Simulation summary

formula; system; method; remark; ΔBE(Zn 2p3/2) vs. the substrate peak [eV]
amorphous InGaZnO4 bearing 6.9 OH groups per square nanometer; "surface Zn atom (bonded to 4 O; 1.1 Å below the adsorbate-free surface's top heavy atom) beside intact adsorbed MoF6, surface coverage 0.86 nm⁻²"; HSE06 ΔSCF on r2SCAN+rVV10 geometries; "its lab check passed, but had no case like this; one small patch, and a learned potential made the glass; the surface is metastable, as it has a lower form; at best metastable, as a reacted form is lower; a bond of the surface opens"; 1.15